Simulation summary

formula & space group & case & functional & remark & formation energy [eV] \\
\hline
L21 ScPt$_2$In & - & neutral vacancy on the indium sublattice, In-rich & r²SCAN & ends as Pt on In's site beside a vacancy of Pt & 1.39 \\
Nb$_3$Au$_2$ & I4/mmm & neutral vacancy on the niobium sublattice, site 4e at 0 0 0.4, Nb-rich & r²SCAN & ends as Au on Nb's site beside a vacancy of Au & 2.27 \\
Sc$_2$Mg$_3$Cu$_2$ & Cmmm & neutral vacancy on the scandium sublattice, Sc-rich & r²SCAN & ends as Mg on Sc's site beside a vacancy of Mg & 1.33 \\
wurtz-stannite Cu$_2$CdSiS$_4$ & - & neutral vacancy on the silicon sublattice, Si-rich & r²SCAN & ends as Cu on Si's site beside a vacancy of Cu & 3.38 \\
YMgGa & P$\bar{6}$2m & neutral vacancy on the yttrium sublattice, Y-rich & r²SCAN & ends as Mg on Y's site beside a vacancy of Mg & 3.01 \\
Y$_3$Mg$_3$PdGa$_2$ & P$\bar{6}$2m & neutral vacancy on the magnesium sublattice, Mg-rich & r²SCAN & ends as Ga on Mg's site beside a vacancy of Ga & 1.48 \\
Zr2Zn & I4/mmm & neutral Zr vacancy, Zr-rich & r²SCAN & ends as Zn on Zr's site beside a vacancy of Zn & 1.58 \\
L12 TaCo3 & Pm-3m & neutral Ta vacancy, Ta-rich & r²SCAN & ends as Co on Ta's site, 4.4 Å from a vacancy of Co & 2.60 \\
Sr6YRh(BO3)6 & R-3 & neutral Y vacancy, Y-rich & r²SCAN & ends as Sr on Y's site beside a vacancy of Sr & 11.98 \\
TeSeO$_4$ & Cc & neutral vacancy on the selenium sublattice, Se-rich & r²SCAN & - & 3.45 \\
spinel CuCr$_2$Se$_4$ & - & neutral vacancy on the chromium sublattice, Cr-rich & r²SCAN & ends as Cu on Cr's site, 4.3 Å from a vacancy of Cu & 3.61 \\
HfTiO4 & P1 & neutral Ti vacancy, site 1a at 0.0 0.38 0.24, Ti-rich & r²SCAN & - & 13.90 \\
Sr$_5$In$_3$ & I4/mcm & neutral vacancy on the strontium sublattice, site 4c at 0 0 0, Sr-rich & r²SCAN & ends as In on Sr's site beside a vacancy of In & 1.08 \\
nickel bismuthide (NiBi) & Cmcm & neutral vacancy on the bismuth sublattice, Bi-rich & r²SCAN & ends as Ni on Bi's site beside a vacancy of Ni & 1.08 \\
Pd$_5$ZnSe & P4/mmm & neutral vacancy on the zinc sublattice, Zn-rich & r²SCAN & ends as Pd on Zn's site beside a vacancy of Pd & 2.75 \\
CuZn2InSe4 & I-42m & neutral In vacancy, In-rich & r²SCAN & ends as Cu on In's site beside a vacancy of Cu & 2.44 \\